Calculated properties

optB88-vdW+SOC gives SrLa2ZrO6 (R3, no. 146) a calculated largest eigenvalue gap in the neighborhood of the Fermi level of 4.187 eV and a calculated energy separation between the highest filled and lowest empty states of 4.187 eV.

PBEsol0 predicts that a Bi_Se center in zinc-blende beryllium selenide (sublattice concentration 1/27) has a calculated largest eigenvalue gap in the neighborhood of the Fermi level of 1.648 eV, a total magnetization of the cell of 1 Bohr magnetons and a maximum local spin moment of 0.306 Bohr magnetons. When undoped BeSe (F-43m) is measured, the band gap is 4.0 eV.

HSE06 predicts that InGa7P8 (Amm2, no. 38) has a calculated largest eigenvalue gap in the neighborhood of the Fermi level of 2.232 eV and a calculated energy separation between the highest filled and lowest empty states of 2.232 eV.

r2SCAN gives a K_i (q = 0) center in KCdSbCl6 (P312, no. 149) (supercell of 27 atoms) (remark: doubtful: two programs disagree under PBEsol) a calculated largest eigenvalue gap in the neighborhood of the Fermi level of 2.599 eV and a calculated energy separation between the highest filled and lowest empty states of 1.082 eV.